First-principles data

formula	space group	theory	result
Nb-Co-Au compound Nb₃Co₂Au₃	P4mm, tetragonal	r²SCAN	density ρ 12.89 g/cm3; E_hull (compound itself excluded from the hull) 41 meV atom⁻¹; cohesive energy (E_coh) 4.98 eV per atom; DOS at E_F 0.69 per eV per atom
Hf4In3AlC2	P-6m2	r2SCAN+rVV10	net spin moment 0.00 Bohr magnetons per atom